Computed values

crystal & symmetry & case & method & remark & ΔE_sub [eV] \\
\hline
HfTiGe2O8 & Cm, no. 8 & F substituting for O (F_{O}) (site 4 of 8), 1 in 24 & HSE06 & - & -0.19 \\
zinc-blende BeS & F-43m & Ge substituting for S, 1 in 27 & PET-OMat-S (machine-learned potential) & - & 5.53 \\
Mo3VSeTe7 & P3m1, no. 156 & Bi substituting for Te (Bi_{Te}) (site 6 of 7), 1 in 21 & BEEF-vdW & - & 1.16 \\
InN & F-43m, no. 216 & Li substituting for In (Li_{In}), 1 in 27 & HSE06 & - & 3.42 \\
chalcopyrite ZnSnN2 & I-42d & Se substituting for N, 1 in 16 & r2SCAN & - & 1.15 \\
CaAu8Al4 & C2/m & In substituting for Al, 1 in 8 & PBEsol & - & 0.94 \\
Pb2ZrNbO6 & R3m, no. 160 & Bi substituting for Pb (Bi_{Pb}) (site 1 of 2), 1 in 8 & LDA & doubtful: it includes the strain energy of another functional's geometry & 1.61 \\
zinc blende BP & - & Sb substituting for B (Sb_{B}), 1 in 27 & PBEsol & - & 6.07 \\
SnSi5 & Cmc2_1, no. 36 & Ga substituting for Si (Ga_{Si}) (site 2 of 5), 1 in 30 & SevenNet-l3i5 (machine-learned potential) & - & -0.12 \\
W & Im-3m, no. 229 & substitutional Ce atom (Ce_{W}), 1 in 32 & HSE06 & - & 2.87 \\
CrZn6 & I4/mmm & In substituting for Zn (site 1 of 2), 1 in 24 & PBEsol & - & 0.10 \\
Ga3AlP4 & I-42m, no. 121 & In substituting for Ga (In_{Ga}) (site 2 of 2), 1 in 15 & PBEsol+D3 & doubtful: it includes the strain energy of another functional's geometry & 0.51 \\
Ta2CN & Cmc2_1, no. 36 & O substituting for N (O_{N}), 1 in 8 & HSE06 & doubtful: it includes the strain energy of another functional's geometry & -1.84 \\
Pb3O4 & Pbam & Lu substituting for Pb (site 2 of 2), 1 in 12 & r²SCAN+rVV10 & - & -4.49 \\
K4Zr5O12 & P-3m1, no. 164 & Ba substituting for K (Ba_{K}) (site 2 of 2), 1 in 8 & r²SCAN+D3(BJ) & - & -0.65 \\
Rh2PtIn & P4/mmm, no. 123 & Zn substituting for In (Zn_{In}), 1 in 8 & r²SCAN+D3(BJ)-ATM+SOC & - & 0.38 \\
SnGe2STe2 & P3m1, no. 156 & Al substituting for Ge (Al_{Ge}) (next to 3 S and 3 Te), 1 in 8 & r2SCAN & - & -0.28 \\
CdSiP2 & I-42d & Se substituting for Si, 1 in 8 & TM & doubtful: it includes the strain energy of another functional's geometry & 3.08 \\
Pt3In2 & P6_3/mmc, no. 194 & Sb substituting for In (Sb_{In}) (site 3 of 3), 1 in 16 & r²SCAN+rVV10 & doubtful: it includes the strain energy of another functional's geometry & 0.72 \\
Sb4Te3 & R-3m, no. 166 & Nb substituting for Sb (Nb_{Sb}) (6-fold site), 1 in 28 & SevenNet-l3i5 (machine-learned potential) & - & -0.02 \\
Li4Ca2MgSi2N6 & C2/m & Bi substituting for Si, 1 in 4 & rMS-RPBEl & doubtful: it includes the strain energy of another functional's geometry & 7.27 \\
MnTe2 & P-3m1, no. 164 & Ti substituting for Mn (Ti_{Mn}), 1 in 9 & r²SCAN+rVV10 & doubtful: it includes the strain energy of another functional's geometry & -0.94 \\
PtNiCu3 & C2, no. 5 & Pd substituting for Ni (Pd_{Ni}), 1 in 7 & r2SCAN & - & -0.42 \\
FeCo3Al4 & P4/mmm & Ir substituting for Co (site 2 of 2), 1 in 12 & PBEsol & - & -0.58 \\
La6BiSb3Te2 & P-1, no. 2 & Ba substituting for La (Ba_{La}) (next to 1 Bi, 3 Sb and 2 Te), 1 in 18 & MACE-MPA-0 (machine-learned potential) & - & 0.43 \\
Mo3Te4 & R-3, no. 148 & B substituting for Te (B_{Te}) (3-fold site), 1 in 16 & HSE06 & doubtful: it includes the strain energy of another functional's geometry & 3.03 \\
MnFe6Ga & P-6m2, no. 187 & Au substituting for Fe (Au_{Fe}) (site 2 of 2), 1 in 18 & HSE06 & doubtful: it includes the strain energy of another functional's geometry & -1.71 \\
Ti2CuAl3 & P3m1 & Au substituting for Cu, 1 in 4 & PET-MAD-S 1.6 (machine-learned potential) & - & -0.74 \\
Ge8S3Se5 & Pm & Sb substituting for S (site 2 of 3), 1 in 6 & HSE06 & doubtful: it includes the strain energy of another functional's geometry & 1.28 \\
Sc4RhPt2Pd & R-3m, no. 166 & Zn substituting for Pt (Zn_{Pt}), 1 in 8 & r2SCAN & - & 1.86 \\
γ-Ti3O5 & - & Cd substituting for Ti (Cd_{Ti}) (site 1 of 2), 1 in 12 & BEEF-vdW & doubtful: it includes the strain energy of another functional's geometry & 3.65 \\
TiCoSi4 & R-3m, no. 166 & Al substituting for Si (Al_{Si}) (6-fold site), 1 in 16 & optPBE-vdW & doubtful: it includes the strain energy of another functional's geometry & -0.25 \\